Simulation summary

2H-WTe2 (space group P63/mmc), sheet, 1 layer by r²SCAN+rVV10 => cleaving energy 0.36 J m-2
trigonal MoS2Te2Zr (space group P3m1), neutral sulfur monovacancy (V(S)) (next to 3 Mo), 24 atoms per supercell, pure elements as reference by r²SCAN+rVV10 => defect formation energy 3.62 eV
monoclinic Au2BiIn2Sn (space group Cm) by DFT-r2SCAN => ρ_calc 10.31 g/cm³, mean nearest-neighbor separation 2.809 Å, mean separation ⟨d⟩ between bismuth and its 3 closest neighbors 2.957 Å, mean separation ⟨d⟩ between tin and its 3 closest neighbors 2.859 Å
tetragonal Pd5V4 (001) surface (space group I4/mmm), 7.4 Å thick film by DFT-r2SCAN => calculated energy band gap 0.00 eV
orthorhombic AlGa2P2Sb (010) surface (space group Imm2), 12.0 Å thick film by DFT-r2SCAN => calculated direct gap E_g,dir 1.073 eV
orthorhombic Mn2O8WZr (010) surface (space group Cmmm), 7.0 Å thick film by DFT-r2SCAN (remark: not the ground state) => electron affinity (EA) 5.60 eV
trigonal Al2C4Ta5W (space group P-3m1), neutral carbon-on-aluminum antisite (C(Al)), supercell size: 48 atoms by DFT-r2SCAN => average DOS within approximately ±0.4 eV of the Fermi level 0.285 states/eV per atom
LaNi2Ga5 (space group Immm) by DFT-r2SCAN => average DOS within approximately ±0.4 eV of the Fermi level 0.323 states/eV per atom, Voigt–Reuss–Hill shear modulus 55.74 GPa, E_Hill 140.9 GPa, Poisson's ratio from the Hill-averaged bulk and shear moduli 0.264, longitudinal acoustic velocity (polycrystalline average) 4.824 km s⁻¹, v_t (polycrystal) 2.732 km s⁻¹
stannite Cu2CdSnS4 (space group I-42m), Pd substituting for Cu, 1 in 8 by DFT-HSE06 => calculated largest energy gap near the Fermi level 0.229 eV, calculated HOMO-LUMO energy gap ΔE_HL 0.000 eV [observed: undoped Cu2CdSnS4 (I-42m): band gap 1.37 eV]
orthorhombic La2O5Sr2 (space group Cmce), hafnium at the lanthanum position (Hf(La)), on 1 of 8 sublattice sites by TM => M_tot per cell 1 Bohr magnetons, maximum atom-resolved spin moment 0.255 Bohr magnetons
tetragonal KP2Rh2 (100) surface (space group I4/mmm), 7.8 Å thick film by DFT (LDA) => calculated energy band gap 0.00 eV
rhombohedral Cr2MnO6Sn (space group R3) by WC => maximum atom-resolved spin moment 4.333 Bohr magnetons
rhombohedral AgBa2Cu (11-20) surface (space group R3m), 6.9 Å thick film by AM05 => work function φ 1.67 eV
AuCuZn2 (space group Pmmn), (100) surface, 4.4 Å film by DFT-r2SCAN => work function φ 4.63 eV
tetragonal Pd12Sn3W (space group P4/mmm), neutral tungsten-on-palladium antisite (W(Pd)) (site 1 of 5), supercell size: 32 atoms by r²SCAN+D3(BJ)-ATM => average DOS within approximately ±0.4 eV of the Fermi level 0.498 states/eV per atom
orthorhombic ordered FeCo2Si1.5Ge0.5 (space group Pmm2) by DFT-PBEsol => ρ_calc 7.209 g/cm³, mean nearest-neighbor separation 2.334 Å, a-axis length 3.721 Å, unit-cell parameter b 4.813 Å, unit-cell parameter c 6.486 Å, mean separation ⟨d⟩ between germanium and its 6 closest neighbors 2.348 Å